- the reaction CH3NH2* → CH3* + NH2* on Ru(10-11): harmonic transition-state theory on optB88-vdW//rev-vdW-DF2 (remark: the same calculation in rev-vdW-DF2 missed its lab check on barriers) log10 of the forward rate coefficient in s⁻¹ at 200 °C -3.8, log10 of the forward rate coefficient in s⁻¹ at 300 °C -0.8, log10 of the forward rate coefficient in s⁻¹ at 400 °C 1.2, 300 °C reverse rate constant per site at unit coverages, log10(k/s⁻¹) -7.6, log10 of the reactive sticking coefficient at 300 °C -5.3